Computed values

Task: estimate the DFT (r2SCAN) result for a nitrogen-for-oxygen substitution next to an aluminum-for-hafnium substitution in baddeleyite-type HfO$_{2}$ (remark: Al_Hf–N_O(+4) has rearranged away from the named sites).
Answer: binding energy E$_{b}$ (energy cost of separating the pair) for (Al$_{Hf}$-N$_{O}$)[4+] formed from Al$_{Hf}$[0] + N$_{O}$[4+] 3.02 eV

Task: estimate the hybrid DFT (HSE06) result for a tungsten-for-hafnium substitution next to a scandium-for-hafnium substitution in HfZrO$_{4}$ (Pc) (an ordered alloy) (remark: some electrons of Sc_Hf–W_Hf(-5) may be the host's own; some electrons of W_Hf(-6) may be the host's own; W_Hf(-6) may not be converged; the host may rearrange around W_Hf(-6)).
Answer: binding energy E$_{b}$ (energy cost of separating the pair) for Fermi level at the conduction band minimum -0.51 eV

Task: estimate the hybrid DFT (HSE06) result for an interstitial fluorine atom next to an yttrium-for-zirconium substitution in monoclinic ZrO$_{2}$ (remark: Y_Zr–F_i(0) can rearrange into a lower defect; the host may rearrange around Y_Zr–F_i(0); Y_Zr–F_i can rearrange into a lower defect; F_i(+1) can rearrange into a lower defect; F_i can rearrange into a lower defect).
Answer: binding energy E$_{b}$ (energy cost of separating the pair) for (Y$_{Zr}$-F$_{i}$)[0] formed from Y$_{Zr}$[1-] + F$_{i}$[1+] 2.08 eV

Q: What does DFT (r2SCAN) give for B on Si's site next to interstitial H in α-quartz SiO2 (P3221)?
A: The binding energy E$_{b}$ (energy cost of separating the pair) for (B$_{Si}$-H$_{i}$)[1+] formed from B$_{Si}$[0] + H$_{i}$[1+] is 0.79 eV and the binding energy E$_{b}$ (energy cost of separating the pair) for (B$_{Si}$-H$_{i}$)[0] formed from B$_{Si}$[1-] + H$_{i}$[1+] is 2.31 eV.